Calculated properties

Q: What does r²SCAN+rVV10 give for Ba2SiSe4(10-1) in P2_1/m (terminated by Ba over Se)?
A: The outward relaxation of surface Ba atoms relative to the slab center is -0.23 Å.

Task: estimate the r2SCAN meta-GGA result for the point defect F_O in hafnium(IV) oxide in Pca2_1.
Answer: (-/+) defect level above the top of the valence band 4.70 eV

Q: What does r²SCAN with HSE06 band edges give for the point defect Cu_i in Cs3ZnH5 (cesium zinc hydride) in I4/mcm?
A: The zero-phonon line for hole capture in charge state 0 is 2.86 eV, the Franck–Condon shift for hole capture at charge 0 is 1.41 eV, the average vibrational quantum for hole capture by a center of charge 0 is 60 meV, the classical energy barrier for hole capture by multiphonon emission at charge 0 is 0.37 eV, the emission peak energy for radiative hole capture in charge state 0 is 1.45 eV and the PL band width W(300 K) for hole capture by the 0 state is 0.75 eV.

Q: What does r2SCAN meta-GGA give for the (010) facet of niocalite (NbCa7Si4O17F) (terminated by half a layer of O over O, 2 O (out of 3 O), half a layer of O and Si, from the bulk band edges)?
A: The conduction band minimum below the vacuum level is 3.8 eV.

Q: What does r2SCAN meta-GGA give for the (10-11) facet of Dy2Co7B3 (dysprosium cobalt boride) in P6/mmm (terminated by Co (out of CoB) over Dy)?
A: The electron work function is 4.0 eV.

Q: What does r2SCAN meta-GGA give for the (001) facet of brezinaite (Cr3S4) (terminated by half a layer of Cr over S)?
A: The electron work function is 5.5 eV.

Q: What does r2SCAN meta-GGA give for the (30-1) surface of Cu2MgSiSe2S2 in C2 (ending in CuSeS over MgSi, from the bulk band edges)?
A: The conduction band minimum below the vacuum level is 3.8 eV.

Task: estimate the r²SCAN with HSE06 band edges result for the point defect Na_Sr in alpha-strontium carbodiimide in Pnma (remark: further charges may be stable).
Answer: N_unpaired (q = 0) 1 and N_unpaired (q = -1) 0.00

Q: What does r²SCAN with HSE06 band edges give for the point defect Vac_Mg in bridgmanite (magnesium metasilicate) (remark: further charges may be stable)?
A: The spectral width of the emission at T = 300 K (e⁻ capture, initial q = -1) is 0.88 eV.

Task: estimate the r²SCAN with HSE06 band edges result for La on Bi's site in Bi2P4O13 in C2/c (in the growth that favours it most) (remark: further charges may be stable).
Answer: defect formation energy at the valence band maximum (q = +1) -1.04 eV and defect formation energy at the valence band maximum (q = 0) 0.04 eV

Q: What does r2SCAN meta-GGA give for the point defect Vac_Zr^{0} in Zr-Pt compound Zr3Pt4 in R-3 (Zr-rich)?
A: The E_form is 3.2 eV.

Q: What does r2SCAN meta-GGA give for a self-trapped electron polaron in SrZrP2O8 in P-1?
A: The E_ST is 0.94 eV, the depth of the level below the bottom of the conduction band is 2.04 eV, the energy cost of the lattice distortion is 1.10 eV and the hopping energy barrier E_hop is 0.36 eV.

Task: estimate the r2SCAN meta-GGA result for Ni2AlO4 in Fd-3m.
Answer: magnetisation μ_0M 0.53 T and spin polarisation at the Fermi level 100 %

Q: What does r2SCAN meta-GGA give for Sc3Se2S(001) in Immm (terminated by Se over Sc)?
A: The outward relaxation of surface Se atoms relative to the slab center is 0.06 Å.

Q: What does HSE06 hybrid DFT give for the Vac_Be–Vac_O center in wurtzite beryllium monoxide in P6_3mc (remark: shallow levels aren't counted)?
A: The most positive stable net charge is 2 e.

Task: estimate the r²SCAN with HSE06 band edges result for the point defect Y_V in wakefieldite (yttrium vanadate).
Answer: N_unpaired (q = +4) 0.00, N_unpaired (q = +2) 2, N_unpaired (q = +1) 1, N_unpaired (q = 0) 0.00 and N_unpaired (q = -2) 0.00